Calculated properties

A sheet of GeBiSbS4 (+0.5% biaxial strain in its plane) was studied in DFT (LDA) (remark: doubtful), where its ionization energy equals 5.75 eV.
A freestanding sheet of PbO (lead(II) oxide) was studied in HSE06@PBE, where its ionization energy equals 5.54 eV.
Within DFT-r2SCAN, a sheet of Ge2TeSe (remark: doubtful) is found to have an ionization energy of 4.48 eV.
A freestanding sheet of Sb2SeTe2 was studied in HSE06@PBE (remark: doubtful), where its ionization energy equals 5.17 eV.
A freestanding sheet of P2O3 (phosphorus trioxide) was studied in DFT-PBEsol, where its ionization energy equals 6.37 eV.
Within DFT-r2SCAN, a freestanding sheet of CoCl2 (cobalt chloride) is found to have an ionization energy of 6.94 eV.
Within DFT-HSE06, a freestanding sheet of GeSe2 (germanium diselenide) is found to have an ionization energy of 6.14 eV.
A freestanding sheet of MoSe2 (molybdenum diselenide) (εyy = +2%, other strain components zero, y in-plane and ⊥ shortest lattice vector) was studied in DFT-HSE06, where its ionization energy equals 5.75 eV.